## MgMn2(PO4)2 (space group P-1)
r2SCAN+U results
rms vibrational amplitude of P in the a direction at 298 K: 0.070 Å
rms displacement of P along the b axis at 298 K: 0.075 Å
298 K rms displacement ⟨u_c²⟩^(1/2) of phosphorus atoms: 0.075 Å
rms vibrational amplitude of O in the a direction at 298 K: 0.092 Å
rms displacement of O along the b axis at 298 K: 0.093 Å
298 K rms displacement ⟨u_c²⟩^(1/2) of oxygen atoms: 0.095 Å

## LaY₇O₁₂ (space group #24)
r2SCAN results
rms vibrational amplitude of La in the a direction at 298 K: 0.066 Å
rms displacement of La along the b axis at 298 K: 0.067 Å
298 K rms displacement ⟨u_c²⟩^(1/2) of lanthanum atoms: 0.065 Å
rms vibrational amplitude of Y in the a direction at 298 K: 0.064 Å
rms displacement of Y along the b axis at 298 K: 0.064 Å
298 K rms displacement ⟨u_c²⟩^(1/2) of yttrium atoms: 0.064 Å

## Ba₂MgSb₂ (space group #72)
r2SCAN+rVV10 results
rms vibrational amplitude of Sb in the a direction at 298 K: 0.125 Å
rms displacement of Sb along the b axis at 298 K: 0.114 Å
298 K rms displacement ⟨u_c²⟩^(1/2) of antimony atoms: 0.107 Å

## NiIr₂F₉ (space group #150)
r2SCAN+U results
298 K rms displacement ⟨u_c²⟩^(1/2) of nickel atoms: 0.092 Å
rms thermal displacement of Ni atoms normal to the c axis at 298 K: 0.091 Å
298 K rms displacement ⟨u_c²⟩^(1/2) of iridium atoms: 0.066 Å
rms thermal displacement of Ir atoms normal to the c axis at 298 K: 0.076 Å
298 K rms displacement ⟨u_c²⟩^(1/2) of fluorine atoms: 0.123 Å
rms thermal displacement of F atoms normal to the c axis at 298 K: 0.115 Å

## BaBe2(BO3)2 (space group Fddd)
r2SCAN results
rms vibrational amplitude of Ba in the a direction at 298 K: 0.100 Å
rms displacement of Ba along the b axis at 298 K: 0.094 Å
298 K rms displacement ⟨u_c²⟩^(1/2) of barium atoms: 0.082 Å
rms vibrational amplitude of Be in the a direction at 298 K: 0.096 Å
rms displacement of Be along the b axis at 298 K: 0.082 Å
298 K rms displacement ⟨u_c²⟩^(1/2) of beryllium atoms: 0.073 Å

## Sb3O4F (space group P21/c)
r2SCAN results
rms vibrational amplitude of Sb in the a direction at 298 K: 0.115 Å
rms displacement of Sb along the b axis at 298 K: 0.128 Å
298 K rms displacement ⟨u_c²⟩^(1/2) of antimony atoms: 0.131 Å
rms vibrational amplitude of O in the a direction at 298 K: 0.131 Å
rms displacement of O along the b axis at 298 K: 0.143 Å
298 K rms displacement ⟨u_c²⟩^(1/2) of oxygen atoms: 0.141 Å

## SrV3O7 (space group Pnma)
r2SCAN+U results
rms vibrational amplitude of O in the a direction at 298 K: 0.119 Å
rms displacement of O along the b axis at 298 K: 0.098 Å
298 K rms displacement ⟨u_c²⟩^(1/2) of oxygen atoms: 0.107 Å

## RbIn(SeO₃)₂ (space group #62)
r2SCAN results
rms vibrational amplitude of Se in the a direction at 298 K: 0.094 Å
rms displacement of Se along the b axis at 298 K: 0.093 Å
298 K rms displacement ⟨u_c²⟩^(1/2) of selenium atoms: 0.105 Å
rms vibrational amplitude of O in the a direction at 298 K: 0.119 Å
rms displacement of O along the b axis at 298 K: 0.126 Å
298 K rms displacement ⟨u_c²⟩^(1/2) of oxygen atoms: 0.137 Å